DFT results

Task: estimate the r2SCAN+rVV10 result for the reaction SiH3* → SiH2* + H* (decomposition of an adsorbed fragment; the group's H moves to a surface Ga atom that is two bonds from its site, and its Si atom bonds to a surface Sb atom that is bonded to its site) at two bonded surface atoms (Ga-SiH3 and Sb-H) on GaSb (110) surface, otherwise clean (1.58 nm² supercell).
Answer: d(H–Ga) at the TS (bond formed) 1.62 Å, d(Si–Sb) at the TS (bond formed) 2.94 Å, d(Si–H) at the TS (bond cleaved) 2.25 Å and lower bound on the imaginary mode frequency at the first-order saddle point 410 cm⁻¹